DFT results

trigonal Mg₂SrSb₂ in P3̄m1, #164; r2SCAN+rVV10 with HSE06 band edges; p type limit above valence band: -0.28 eV; n type limit below conduction band: -0.35 eV
tetragonal Ga₃CuAs₂Te₂ in P4̄m2, #115; r2SCAN+rVV10 with HSE06 band edges; p type limit above valence band: -0.40 eV; n type limit below conduction band: 0.41 eV
trigonal SmLi₃Sb₂ in P3̄m1, #164; r2SCAN with HSE06 band edges; p type limit above valence band: -1.10 eV; n type limit below conduction band: -0.78 eV
orthorhombic SnAu₂BaS₄ in C222₁, #20; r2SCAN+rVV10 with HSE06 band edges; p type limit above valence band: -0.79 eV; n type limit below conduction band: 0.35 eV
tetragonal Cu₂La₂O₂TeS in P4mm, #99; r2SCAN with HSE06 band edges (remark: only lower bounds); p type limit above valence band: -0.43 eV; n type limit below conduction band: 1.79 eV
monoclinic RuPSe in P2₁/c, #14; r2SCAN with HSE06 band edges; p type limit above valence band: 0.39 eV; n type limit below conduction band: 0.13 eV
monoclinic Cu₃POSe₃ in Cm, #8; r2SCAN with HSE06 band edges; p type limit above valence band: -0.75 eV; n type limit below conduction band: 1.18 eV
monoclinic GaSr₂SiP in P2₁/m, #11; r2SCAN+rVV10 with HSE06 band edges; p type limit above valence band: 0.19 eV; n type limit below conduction band: -0.45 eV
orthorhombic Lu₂BaO₄ in Pnma, #62; r2SCAN with HSE06 band edges; p type limit above valence band: 0.52 eV; n type limit below conduction band: 0.17 eV
orthorhombic MgCa₄Si₂N₆ in Fddd, #70; r2SCAN with HSE06 band edges; p type limit above valence band: 0.34 eV; n type limit below conduction band: 0.42 eV
monoclinic Ga₂Na₈O₇ in P2₁/c, #14; r2SCAN with HSE06 band edges (remark: only lower bounds); p type limit above valence band: 0.68 eV; n type limit below conduction band: -0.28 eV
hexagonal digallium trisulfide; r2SCAN with HSE06 band edges; p type limit above valence band: 0.28 eV; n type limit below conduction band: 0.20 eV